DFT results

AgGaMg₂Se₄(100) surface in #121, 11.9 Å film | HSE06 | valence band maximum below the vacuum level 6.49 eV
BaCl₂O₆(010) surface in #43, 10.0 Å film | r²SCAN | valence band maximum below the vacuum level 7.41 eV
Al₂As₃In(010) surface in #9, 12.3 Å film | SOGGA | valence band maximum below the vacuum level 5.09 eV
Cs₂H₄Ni(100) surface in #139, 15.2 Å film | MS0 | valence band maximum below the vacuum level 2.84 eV
MoSSeTe₂W, two-dimensional crystal | r²SCAN (remark: doubtful) | valence band maximum below the vacuum level 5.24 eV
InGa2Te4 in I-42m, (101) surface, 10.9 Å film | r²SCAN+SOC | valence band maximum below the vacuum level 4.94 eV
orthorhombic LaS₂(100) surface, 4.0 Å film | HISS | valence band maximum below the vacuum level 7.09 eV
Mg₃S₂Se(100) surface in #71, 9.3 Å film | r²SCAN+SOC | valence band maximum below the vacuum level 5.12 eV
Hf₃Se₈Sn in #10, two-dimensional crystal, 1 layer | SCAN+rVV10 | valence band maximum below the vacuum level 6.05 eV
AsIn₅P₄(100) surface in #82, 14.0 Å film | HLE16 | valence band maximum below the vacuum level 5.42 eV
Pb₆Se₅Te(10-10) surface in #164, 11.3 Å film | MS0 | valence band maximum below the vacuum level 4.92 eV
AuKTe₂(100) surface in #127, 12.1 Å film | PBEsol | valence band maximum below the vacuum level 5.04 eV
BaCd₂Cs₂O₄(010) surface in #12, 7.9 Å film | rVV10 | valence band maximum below the vacuum level 3.70 eV
Cl₆CsHgTl(11-20) surface in #149, 3.4 Å film | rev-vdW-DF2 | valence band maximum below the vacuum level 7.38 eV
KRhSe2 in R-3m, (11-20) surface, 7.7 Å film | HSE06 | valence band maximum below the vacuum level 4.13 eV
Bi₂ClInS₄(010) surface in #12, 3.9 Å film | r²SCAN+rVV10 | valence band maximum below the vacuum level 6.73 eV
AsAu₂PSr₂(11-20) surface in #187, 11.0 Å film | PBEsol | valence band maximum below the vacuum level 3.77 eV
O₄RhSb(010) surface in #14, 6.9 Å film | HSE06 | valence band maximum below the vacuum level 7.52 eV
GeP in #160, two-dimensional crystal, 3 layers | HSE06+D3(BJ) (remark: doubtful) | valence band maximum below the vacuum level 5.32 eV
GeO₄Si(001) surface in #113, 5.6 Å film | HSE06@PBE | valence band maximum below the vacuum level 9.40 eV
SSn in #36, two-dimensional crystal, 5 layers | rVV10 | valence band maximum below the vacuum level 4.68 eV; vs measured: SSn (Pnma): ionisation energy = 4.71 eV (single crystal, 300 K, XPS)
Ba₄I₅P(010) surface in #12, 9.7 Å film | HSE06 | valence band maximum below the vacuum level 4.36 eV
Ca2LuSbO6 in R-3, (11-20) surface, 8.6 Å film | HSE06 | valence band maximum below the vacuum level 6.68 eV
CaSn₂Te₃(11-20) surface in #164, 6.7 Å film | r²SCAN | valence band maximum below the vacuum level 4.35 eV
Ca₂I₆Pb in #162, two-dimensional crystal, 2 layers | HSE06+D3 | valence band maximum below the vacuum level 7.00 eV
Mg2CdSe2Te in Cmc21, (100) surface, 6.5 Å film | HLE16 | valence band maximum below the vacuum level 7.02 eV
Zr2TiS6 in C2/m, sheet, 2 layers | vdW-DF-cx | valence band maximum below the vacuum level 6.20 eV
Cu2ZnGeS2Se2 in Pmn21, (010) surface, 13.2 Å film | PBEsol | valence band maximum below the vacuum level 4.90 eV
SrSnF6 in Fm-3m, (001) surface, 8.7 Å film | PBEsol+D3(BJ) | valence band maximum below the vacuum level 9.09 eV
Mg₅SSe₄(010) surface in #71, 10.8 Å film | vdW-DF | valence band maximum below the vacuum level 5.19 eV
BiO₄V(100) surface in #5, 6.3 Å film | r²SCAN | valence band maximum below the vacuum level 8.22 eV
Al₅P₄Sb(100) surface in #82, 13.3 Å film | PBEsol | valence band maximum below the vacuum level 5.01 eV